Computed values

trimethylsilylated α-cristobalite SiO2(101) (2.4 OSiMe3/nm², 2.4 OH/nm²), C atom (in a molecule with no bond to the surface; bonded to 3 H and C; one of 2 alike) of intact adsorbed 3-hexyne, coverage 0.61 × 10¹⁴ cm⁻² | r2SCAN ΔSCF on r2SCAN+rVV10 geometries (remark: not checked against measurements; one of several forms of this termination; at best metastable, as a reacted form is lower) | core-level C 1s binding-energy shift (relative to C bonded to 3 H and C in gaseous hexyne): -1.08 eV | initial-state part of the C 1s shift (relative to C bonded to 3 H and C in gaseous hexyne): -0.09 eV | final-state (screening) part of the C 1s shift (relative to C bonded to 3 H and C in gaseous hexyne): -0.99 eV